First-principles data

LAK on r²SCAN geometries predicts that a Zn atom (bonded to 4 O; 2.87 Å from the defect) at an O vacancy with one H 4.6 Å away (charge -1; as H on metal; the missing O was bonded to 3 In and 1 Zn; the metals nearest to the vacant site are In at 1.7 Å, In at 2.3 Å, In at 2.5 Å, In at 2.5 Å and Zn at 3.5 Å) in amorphous In-Zn mixed oxide with a molar In-to-Zn ratio of 1:1 (remark: such values missed their lab check; a learned potential made the glass; it may ionize in a larger cell; metals trap two of the electrons, and in HSE06 such forms are almost never as stable as charge +1) has a ⁶⁷Zn quadrupole coupling constant (C_Q) of 29.5 MHz. optB88-vdW on rev-vdW-DF2 geometries gives an ordered monolayer of the carboxylic acid C8H8O2 (R-COOH → RCOO* + H*, R = benzyl, H* on a surface anion) on bare monoclinic HfO2(001) (remark: this kind of calculation missed its lab check; at one density or more, includes a rearrangement of the surface) an optimal packing density in terms of energy per molecule, comparing 2.53 and 3.79 of 2.53 molecules/nm². HSE06 ΔSCF predicts that an N atom (bonded to 1 H at 1.01 Å, 1 Al at 1.90 Å and 2 Ga at 1.95 Å; bonded to the added H; 1.5 Å into the Al0.25Ga0.75N from the interface at the metal face (0001) of Al0.25Ga0.75N) at interstitial H (charge +1; 1.4 Å into the Al0.25Ga0.75N from the interface at the metal face (0001) of Al0.25Ga0.75N) in a stack of Si3N4 on the polar faces of Al0.25Ga0.75N (remark: atoms' shifts narrowly missed their lab check; one small model of the interface) has a N 1s core-level shift relative to the same atom in the defect-free structure of 1.38 eV. HSE06 on r²SCAN geometries predicts that an O atom (bonded to 2 In and 2 Zn; to 2 In and 3 Zn without the defect; 3.54 Å from the defect) at interstitial H (charge +1; as a hydroxyl; nearest metals In at 2.4 Å, Zn at 2.5 Å, Zn at 2.6 Å, In at 2.6 Å and In at 2.6 Å) in amorphous phase of In-Ga-Zn-O with 3:1:1 cation stoichiometry (remark: such values missed their lab check; a learned potential made the glass) has an electric quadrupole coupling constant C_Q of the O-17 nucleus of 1.73 MHz.